Computed values

intermetallic AuPd3 [Cmmm], at p = 4.5 GPa; LDA (VWN); density of states within about 0.2 eV of the Fermi energy 1.500 states/eV per atom; avg. Fermi velocity v_F 2.750 10⁵ m/s